Calculated properties

Compound  Space group  measured  Method  Formation energy [eV/atom]
KCoO₂  Cmcm  -  r2SCAN+rVV10  -1.5
SiClF₃ (chlorotrifluorosilane)  R3m  -  r2SCAN  -2.9
kappa-alumina  -  formation enthalpy = -1662.3 kJ/mol (κ, 298.15 K)  HSE06  -3.1
BaTeO₃ (barium tellurite)  R3m  -  r2SCAN+rVV10  -2.1
GdPt2Ga2  P4/nmm  -  r2SCAN  -1.0
NiFeO(AsO₄)  C2/c  -  r2SCAN+U  -1.5
Cs₂KCrCl₆  Fm-3m  -  r2SCAN+U  -2.0
(As₂I₄)(NH₃)  P1  -  rev-vdW-DF2  -0.2
PbSnF₆  R-3  -  PBE  -2.4
HoLuPt  P-62m  -  PBE  -0.9
K₂RuBr₆  C2/m  -  r2SCAN+rVV10  -1.1
βII-lithium zinc silicate  -  -  PBE  -2.3